First-principles data

reaction MoCp2Cl2* → Mo(cyclo[CCHCHCHCH])CpCl2* + H* on Mo(110) precovered with 11.4 H per nm², periodic surface cell of 1.75 square nanometres
functional: rev-vdW-DF2
remark: this method missed its lab check on clean surfaces' barriers; an adsorbed state may be short-lived
activation barrier from the adsorbed reactant: 1.01 eV

H loss from SiH2Cl2* to give SiHCl2* and H* on the Si-terminated (112) facet of tetragonal-phase WSi2 already carrying 6.4 Br adatoms per nm², periodic surface cell of 1.24 square nanometres
functional: rev-vdW-DF2
remark: this method missed its lab check on clean surfaces' barriers; the surface itself rearranges; an adsorbed state may be short-lived; the layer has a lower arrangement that the search missed; the barrier may be too high, as the path starts above the reactants' lowest state; the layer rearranges into a higher form than its reference, and a lower one may exist
activation barrier from the adsorbed reactant: 1.71 eV

dissociation of adsorbed HCOOH into HCOO* and H* on Ru(10-15) bearing 1.2 2,3-dimethyl-1,3-butadiene per nm², 1.69 nm² cell, dmbd: 2,3-dimethylbutadiene
functional: rev-vdW-DF2
remark: this method missed its lab check on clean surfaces' barriers; an adsorbed state may be short-lived
activation barrier from the adsorbed reactant: 0.46 eV

reaction Al(CH3)2Cl* → Al(CH3)2* + Cl* on Al-terminated RuAl(100) precovered with 2.5 Me-amd per nm², 1.61 nm² cell, Me-amd: N,N'-dimethylacetamidinate
functional: rev-vdW-DF2
remark: this method missed its lab check on clean surfaces' barriers; the saddle has no imaginary mode on a rigid slab; the layer rearranges into a higher form than its reference, and a lower one may exist
activation barrier from the adsorbed reactant: 0.35 eV

reaction Rh(EtCp)(chd)* → Rh(EtCp)* + chd* on Rh(100), chd: 1,3-cyclohexadiene
functional: optB88-vdW//rev-vdW-DF2
remark: the same calculation in rev-vdW-DF2 missed its lab check; the path may rise further; only an estimate, as no saddle converged
activation barrier from the adsorbed reactant: 0.15 eV
energy of the transition state relative to the gas-phase reactant: -1.71 eV

AlI* → Al* + I* on Al-terminated Ni2Al3(10-11)
functional: rev-vdW-DF2
remark: this method missed its lab check
activation barrier from the adsorbed reactant: 0.16 eV
energy of the transition state relative to the gas-phase reactant: -2.17 eV

breakdown of SiCl3CH3 already adsorbed on Co/Si-terminated CoSi2(110) into CH3* and SiCl3*
functional: optB88-vdW//rev-vdW-DF2
remark: the same calculation in rev-vdW-DF2 missed its lab check; a lower path, on which other bonds change too, may exist
activation barrier from the adsorbed reactant: 1.72 eV
energy of the transition state relative to the gas-phase reactant: 1.13 eV

reaction TaH3(cyclo[CCHCHCHCH])(Cp)* → TaH3(Cp)* + cyclo[CCHCHCHCH]* on N-terminated ε-TaN(10-11)
functional: optB88-vdW//rev-vdW-DF2
remark: the same calculation in rev-vdW-DF2 missed its lab check; an adsorbate's ring lies on the surface, and has nearly left its metal; the saddle has no imaginary mode on a rigid slab; the barrier may be too low, as DFT didn't follow the whole path
activation barrier from the adsorbed reactant: 1.18 eV

the reaction SiBr2CH3* → SiBrCH3* + Br* on W(110)
functional: rev-vdW-DF2
remark: this method missed its lab check; further bonds break past the saddle; the top lies below the separated reactants or products
activation barrier from the adsorbed reactant: 0.01 eV

the reaction MoCp2* → Mo(Cp)* + (Cp)* on Mo/Si-terminated tetragonal MoSi2(110)
functional: rev-vdW-DF2
remark: this method missed its lab check
activation barrier from the adsorbed reactant: 0.67 eV

the reaction (CH3)2NNH2* → N(CH3)2* + NH2* on Ir(111) precovered with 7.8 CO per nm², 1.03 nm² cell
functional: rev-vdW-DF2
remark: this method missed its lab check on clean surfaces' barriers; the layer rearranges into a higher form than its reference, and a lower one may exist
activation barrier from the adsorbed reactant: 0.78 eV
energy of the transition state less that on the clean surface, both relative to the gas: 1.22 eV

reaction SiH3N(CH3)2* → N(CH3)2* + SiH3* on Ru/Si-terminated CsCl-type RuSi(110) precovered with 2.1 tmm per nm², 0.97 nm² cell, tmm: trimethylenemethane
functional: r2SCAN+rVV10//rev-vdW-DF2
remark: the same calculation in rev-vdW-DF2 missed its lab check on clean surfaces' barriers; an adsorbed state may be short-lived; it may split as it lands; the layer rearranges into a higher form than its reference, and a lower one may exist; only an estimate, as no saddle converged
activation barrier from the adsorbed reactant: 1.74 eV